DFT results

optB88-vdW predicts that WTiAs2 [#44] (-0.5% (010) biaxial strain) (remark: without LO-TO splitting) has a highest Γ-point phonon frequency of 318 cm-1.
PBE gives Hf2Zr2C3N [R-3m] an electronic DOS in a window of about ±0.2 eV centered on the Fermi energy of 0.145 states/eV per atom.
PBEsol gives Fe2PtPd3Ni2 [Amm2] (on the lattice of Fe2CoPd3Ni2) a ⟨dNN⟩ of 2.521 Å and a mean distance d_avg of the 12 nearest atoms from the Pt site of 2.625 Å.
PBE+D3(BJ) predicts that Pt2SnTe6 [#164] (uniaxial [0001] strain of -2.4%) has a mean transverse normal strain of 0.671 %.
PBE predicts that ordered InGa0.5Al0.5O3 [#8] (+3% (001) biaxial strain) has an energy relative to the unstrained structure of 11.93 meV per atom and a mean biaxial stress (tension positive) of 5.420 GPa.
GW (G₀W₀@PBE) predicts that HgMg3S2Se2 [P3m1] (-2% biaxial strain in the (11-20) plane) has a computed smallest valence-to-conduction band gap at the same k-point of 1.885 eV.
PET-MAD-S 1.6+D3(BJ) (machine-learned potential) predicts that BiSb3SeTe5 [#160] has a Hill-averaged shear modulus GH of 18.29 GPa and a polycrystalline Young's modulus (Hill) of 46.19 GPa.
PET-OMAD-S (machine-learned potential) gives TaW3 [#10] a lowest zone-center optical phonon frequency (negative if imaginary) of 133.7 cm-1.